Computed values

* loss of one Cl atom from adsorbed SiCl<sub>3</sub>CH<sub>3</sub> to the surface, forming SiCl<sub>2</sub>CH<sub>3</sub>* and Cl*, on Si-terminated Mo<sub>3</sub>Si(110): r²SCAN+rVV10//rev-vdW-DF2 (remark: not checked against measurements) reaction energy (each species adsorbed separately) -0.73 eV
* decomposition of surface-bound CCHO to surface-bound CCO and hydrogen adatom on Ir(211): r²SCAN+rVV10//rev-vdW-DF2 (remark: not checked against measurements) reaction energy (each species adsorbed separately) -0.25 eV
* clean (110) facet of W, reaction [C2H5O]* + HfCp2Me2 → Me* + [C2H5O]Hf(C5H5)2Me (HfCp2Me2 = bis(cyclopentadienyl)dimethylhafnium) at a full inhibitor layer of ethanol (bound by EtOH → C2H5O* + ½ H2; 6.7 per nm²), 1.48 nm² surface unit cell: r²SCAN+rVV10 (remark: not checked against measurements; the separated products may be too high) reaction energy (from the separated reactants to the separated products) 0.52 eV
* porous organosilicate glass (SiCOH) with a CH3:Si ratio of 2:3 (Si<sub>27</sub>C<sub>18</sub>O<sub>45</sub>H<sub>54</sub> model), reaction Si-O + HBr → Si-Br + H-O of one molecule with one Si-O bond, at one Si–O–Si linkage of 133°, 1.64 Å breaking bond selected for a low-energy saddle point, target Si bonded to 3 O and 1 C, leaving O to 2 Si: rev-vdW-DF2 on r²SCAN+rVV10 geometries (remark: the same calculation in r2SCAN+rVV10 missed its lab check on reaction energies; the glass is a bond-switching model) reaction energy (from the free gas and the empty glass, negative if favourable) 0.10 eV
* step in which adsorbed MoHO<sub>2</sub>Cl and adsorbed H react to give adsorbed MoO<sub>2</sub>Cl and adsorbed H<sub>2</sub> on Mo(110): r²SCAN+rVV10//rev-vdW-DF2 (remark: this method puts whole depositions too far uphill) reaction energy (each species adsorbed separately) 0.87 eV
* hydrogenated amorphous silicon nitride (SiN:H) with 20% H (modelled as Si44N62H26), reaction Si-N + CH3OH → Si-OCH3 + H-N of one molecule with one Si-N bond, lowest found in a search over such bonds: rev-vdW-DF2 on r²SCAN+rVV10 geometries (remark: the same calculation in r2SCAN+rVV10 missed its lab check on reaction energies; the glass is a bond-switching model; includes a lasting rearrangement of the glass) reaction energy (from the free gas and the empty glass, negative if favourable) -0.98 eV
* clean (001) surface of C54-TiSi<sub>2</sub>, reaction SiMe2(NMe2)2 → C6H17N2Si* + H* (by C-H scission; SiMe2(NMe2)2 = bis(dimethylamino)dimethylsilane), 1.57 nm² surface unit cell: r²SCAN+rVV10 (remark: not checked against measurements; other bonds change too; the slab has a lower form) reaction energy (from the separated reactants to the adsorbed products) -0.77 eV
* amorphous Si<sub>3</sub>N<sub>4</sub>, surface groups: 4.3 NH<sub>2</sub>/nm² + 4.3 NH/nm², reaction N-H* + butanal → N-(butanal·H)*, 1.16 nm² surface unit cell: HSE06-D3(BJ)//r²SCAN+rVV10 (remark: not checked against measurements; includes a surface proton's move; its edge-sharing tetrahedra may be unusually reactive; one patch of a glass that a learned potential made; the slab has a lower form) reaction energy (from the separated reactants to the adsorbed products, with the surface annealed) -0.32 eV
* CH<sub>3</sub>N(C)CH<sub>2</sub>CH<sub>2</sub>NCH(ads) → CH<sub>3</sub>N(C)CH<sub>2</sub>CH<sub>2</sub>N(ads) + CH(ads) on mixed-terminated (Al/Ni) NiAl(110): rev-vdW-DF2 (remark: not checked against measurements) reaction energy (each species adsorbed separately) -0.28 eV
* the reaction Cu(cod)* → Cu(cyclo[CH2CH2CHCHCH2CHCHCH])* + H* on Al-terminated θ-CuAl2(001), cod: 1,5-cyclooctadiene: optB88-vdW//rev-vdW-DF2 (remark: this method puts whole depositions too far uphill) reaction energy (each species adsorbed separately) 0.06 eV
* loss of one F atom from adsorbed SiFN(CH<sub>3</sub>)<sub>2</sub> to the surface, forming SiN(CH<sub>3</sub>)<sub>2</sub>* and F*, on Si-terminated CoSi<sub>2</sub>(111): rev-vdW-DF2 (remark: not checked against measurements) reaction energy (each species adsorbed separately) 0.41 eV
* Si<sub>0.5</sub>Ge<sub>0.5</sub>(100)-(2×1), with one F on each dimer atom, etch step (*Ge)2GeF2 + H(g) → (*Ge)GeHF2 + *Ge• (H• breaking the Ge-Ge back bond; once the site has reacted with 1 F2), surface unit cell of 1.22 nm²: r²SCAN+rVV10 (remark: not checked against measurements; its electronic state is in doubt; one random arrangement of the alloy) reaction energy (from the separated reactants to the product) -1.40 eV
* hydroxylated α-Al<sub>2</sub>O<sub>3</sub>(0001) with 15.3 bridging OH/nm², reaction O-H* + W(NtBu)2(NMe2)2 → O-W(NtBu)2(NMe2)* + HNMe2 (first ligand exchange), surface cell area 1.37 nm²: r²SCAN+rVV10 (remark: not checked against measurements; other bonds change too) reaction energy (from the separated reactants to the separated products) -1.47 eV, reaction energy (from the separated reactants to the adsorbed products, before desorption) -0.72 eV
* CH<sub>3</sub>CO* → CH<sub>3</sub>* + CO* on Co(0001): r²SCAN+rVV10//rev-vdW-DF2 (remark: not checked against measurements) reaction energy (each species adsorbed separately) -0.47 eV
* amorphous TiO2 with 4.1 OH per nm², reaction [C5H5N]H* + Hf(NMe2)4 → [C5H5N]Hf(NMe2)3* + HNMe2 (Hf(NMe2)4 = tetrakis(dimethylamido)hafnium) at a full inhibitor layer of pyridine (bound by pyridine + H* → C5H6N*; 1.4 per nm²), 1.46 nm² cell: rev-vdW-DF2//r²SCAN+rVV10 (remark: not checked against measurements; one patch of a glass that a learned potential made; the reference layer relaxed to a lower form) reaction energy (from the separated reactants to the adsorbed products) -1.47 eV, reaction energy (from the separated reactants to the separated products) -1.11 eV
* clean ZrN(100) slab, etch step CCl4(g) → CCl3 (on 2 Zr) + Cl (on 1 Zr), where the CCl3 is held only through its Cl, with no bond from its C to the surface (CCl4 breaking its C-Cl bond), surface unit cell of 1.36 nm²: r²SCAN+rVV10 (remark: not checked against measurements; a far lower form of the product probably exists; its electronic state is in doubt) reaction energy (from the separated reactants to the product) -4.51 eV
* reaction Me-amd* + HI* → HMe-amd* + I* on Cu(111), HMe-amd: N,N'-dimethylacetamidine, Me-amd: N,N'-dimethylacetamidinate: RPBE//rev-vdW-DF2 (remark: not checked against measurements) reaction energy (each species adsorbed separately) -1.69 eV
* loss of one H atom from adsorbed CH<sub>3</sub>OH to the surface, forming CH<sub>3</sub>O* and H*, on Si-terminated TaSi<sub>2</sub>(10-12): RPBE//rev-vdW-DF2 (remark: not checked against measurements) reaction energy (each species adsorbed separately) -0.90 eV
* elementary step HI* + O* → OH* + I* on NiSi<sub>2</sub>(111) with Si termination: rev-vdW-DF2 (remark: not checked against measurements) reaction energy (each species adsorbed separately) -2.17 eV
* hydroxylated (-111) surface of monoclinic ZrO<sub>2</sub>, with 4.5 bridging OH groups per nm², reaction [C4H8O]H* + Hf(NMe2)4 → [C4H8O]Hf(NMe2)3* + HNMe2 (Hf(NMe2)4 = tetrakis(dimethylamido)hafnium) at a full inhibitor layer of butanal (bound by butanal + H* → C4H9O*; 3.0 per nm²), less one molecule per cell,, 1.33 nm² surface unit cell: rev-vdW-DF2//r²SCAN+rVV10 (remark: not checked against measurements) reaction energy (from the separated reactants to the adsorbed products) -1.24 eV
* decomposition of surface-bound CH<sub>3</sub>CH<sub>2</sub>C(O)CHCHCHCH to surface-bound CH<sub>3</sub>CH<sub>2</sub>C(O)CHCHCHC and hydrogen adatom on Ru(0001): optB88-vdW//rev-vdW-DF2 (remark: not checked against measurements) reaction energy (each species adsorbed separately) -0.27 eV
* Ta(110) whose terrace holds 0.8 Cl atoms per nm², etch step *TaCl4 + *Cl → TaCl5(g) (the Ta is an adatom, and takes Cl from the terrace), surface unit cell of 1.23 nm²: RPBE//r²SCAN+rVV10 (remark: not checked against measurements; the initial surface has a lower form) reaction energy (to the separated products) 2.91 eV
* the reaction AlHCl* → AlCl* + H* on Rh(111): RPBE//rev-vdW-DF2 (remark: this method puts whole depositions too far uphill; a bond is so stretched that an adsorbate may be little more than its pieces) reaction energy (each species adsorbed separately) -0.06 eV
* carbon-doped oxide (SiCOH) with one CH3 for every three Si (amorphous Si<sub>30</sub>C<sub>10</sub>O<sub>55</sub>H<sub>30</sub> model), reaction Si-O + HF → Si-F + H-O of one molecule with one Si-O bond, at one Si–O–Si linkage of 124°, 1.64 Å breaking bond selected for a low-energy saddle point, target Si bonded to 3 O and 1 C, leaving O to 2 Si: r²SCAN on r²SCAN+rVV10 geometries (remark: the same calculation in r2SCAN+rVV10 missed its lab check on reaction energies; the glass is a bond-switching model) reaction energy (from the free gas and the empty glass, negative if favourable) -0.46 eV